DFT (LDA) run on Ti2CaBaO6 (space group No. 225) finished: computed band gap = 1.79 eV
PBE+D3(BJ) run on Mo4S7Se (space group No. 6), under biaxial strain of -4.5% in the (001) plane finished: lattice constant a = 5.232 Å, lattice constant b = 3.023 Å, lattice constant c = 12.38 Å, density = 5.827 g/cm³, mean distance to the nearest neighbour = 2.382 Å, shortest distance from Se to its first shell of neighbours = 2.501 Å
HSE06@PBE run on GaAl2In3Se6, two-dimensional crystal, uniaxially strained by +2.25% along a shortest lattice vector finished: computed band gap = 2.20 eV
DFT-PBEsol run on low quartz (silicon(IV) oxide), uniaxially strained by -1% along [11-20] finished: energy relative to the unstrained cell = 0.417 meV/atom, uniaxial stress, positive in tension = -0.683 GPa
DFT-PBE run on ZnHgTe2 (space group No. 156), cell parameters taken from CdZnTe2 finished: computed band gap = 0.00 eV
PET-MAD-S 1.6 (machine-learned potential) run on double perovskite strontium magnesium tungstate (space group No. 87) finished: volume = 12.4 Å³/atom
DFT-PBEsol run on CrV4N5 (space group No. 87) finished: volume = 8.5 Å³/atom
DFT-PBE run on HgCdSe2 (space group No. 156), (0001)-plane biaxial strain: +1%, cell clamped out of plane finished: energy relative to the unstrained cell = 1.789 meV/atom, mean in-plane stress, positive in tension = 0.952 GPa
DFT-PBE run on Ni4SiGe3 (space group No. 6), under biaxial strain of +2% in the (010) plane finished: volume = 13.5 Å³/atom
WC run on CuNi (space group No. 65) finished: mean Fermi velocity = 3.261 10⁵ m/s, energy relative to the P-6m2 structure = 29.63 meV/atom
DFT-PBEsol run on HgCd3S3Se (space group No. 6), uniaxially strained by +1.5% along [001] finished: lattice constant a = 6.792 Å, lattice constant b = 4.153 Å, lattice constant c = 7.349 Å, density = 5.712 g/cm³, mean distance to the nearest neighbour = 2.547 Å, shortest distance from Hg to its first shell of neighbours = 2.538 Å
optB88-vdW run on NiCu2Co (space group No. 8) finished: net magnetic moment = 0.51 μB/atom
DFT (LDA) run on Pb2SSe (space group No. 38) (remark: doubtful) finished: mean electron effective mass = 0.17 m_e
DFT (LDA) run on Sn2S3Se, two-dimensional crystal finished: computed smallest direct gap = 1.083 eV
MACE-MPA-0 (machine-learned potential) run on HfZrSe4 (space group No. 115) finished: volume = 24.2 Å³/atom
PET-OMat-S (machine-learned potential) run on PtPdNi2 (space group I-4m2) finished: volume = 13.3 Å³/atom